Q: What does r2SCAN meta-GGA give for ScHfAu4 (C2/m, monoclinic) (strained +4.5% in shear between [001] and [010])?
A: The density of states within about 0.2 eV of the Fermi energy is 0.200 states/eV per atom, the strain-induced change in total energy is 12.04 meV per atom and the τ is 4.673 GPa.

Task: estimate the HISS+SOC result for Y2OsPt3Si4 (P-4m2) (-1.2% biaxial strain in the (001) plane).
Answer: density of states within about 0.2 eV of the Fermi energy 0.232 states/eV per atom

Task: estimate the DFT (PBEsol) result for gamma′-TaCo3 (under uniaxial strain of +1.5% in the [111] direction).
Answer: density of states within about 0.2 eV of the Fermi energy 1.012 states/eV per atom, ⟨vF⟩ 2.484 10⁵ m/s, strain-induced change in total energy 3.620 meV per atom and uniaxial stress (tension positive) 6.710 GPa

Q: What does DFT (PBEsol) give for Fe5Al3 (Cmmm, orthorhombic)?
A: The density of states within about 0.2 eV of the Fermi energy is 0.967 states/eV per atom, the near-EF spin polarization is -32.79 % and the highest spin moment of any atom is 2.007 Bohr magnetons.

Task: estimate the OFR2 result for NiAs-type AlAs (P63/mmc) (-1% uniaxial strain along [0001]).
Answer: density of states within about 0.2 eV of the Fermi energy 0.168 states/eV per atom, ⟨vF⟩ 7.010 10⁵ m/s, strain-induced change in total energy 0.659 meV per atom and uniaxial stress (tension positive) -1.117 GPa

Task: estimate the DFT (PBEsol) result for Sr2NiAuAl4 (Amm2, orthorhombic).
Answer: density of states within about 0.2 eV of the Fermi energy 0.469 states/eV per atom

Q: What does mBEEF give for Sc2CoAs (Amm2) (-2.4% biaxial strain in the (010) plane)?
A: The density of states within about 0.2 eV of the Fermi energy is 0.767 states/eV per atom and the ⟨vF⟩ is 2.398 10⁵ m/s.

Task: estimate the r2SCAN meta-GGA result for NbSbTe (P4/nmm) (on the lattice of PuSbTe).
Answer: density of states within about 0.2 eV of the Fermi energy 1.018 states/eV per atom

Q: What does DFT (PBEsol) give for ErAgTe2 (P-421m) (remark: doubtful: the run may have ended in a false, metastable or unconverged electronic or spin state)?
A: The density of states within about 0.2 eV of the Fermi energy is 1.559 states/eV per atom, the near-EF spin polarization is -77.98 % and the highest spin moment of any atom is 2.561 Bohr magnetons.

Q: What does r2SCAN meta-GGA give for CaCu6Ga2 (P4/mmm, tetragonal)?
A: The density of states within about 0.2 eV of the Fermi energy is 0.339 states/eV per atom.

Q: What does HSE06 hybrid DFT give for epsilon-Ag3Sn (Pmmn, orthorhombic) (-1% (100) biaxial strain)?
A: The density of states within about 0.2 eV of the Fermi energy is 0.213 states/eV per atom, the strain-induced change in total energy is 1.784 meV per atom and the average of the two in-plane principal stresses (tension taken as positive) is -1.487 GPa.

Task: estimate the v2-sregTM result for Hf2CAs (P6_3/mmc, hexagonal) ((0001) in-plane biaxial strain of +2%, no out-of-plane cell relaxation).
Answer: density of states within about 0.2 eV of the Fermi energy 0.442 states/eV per atom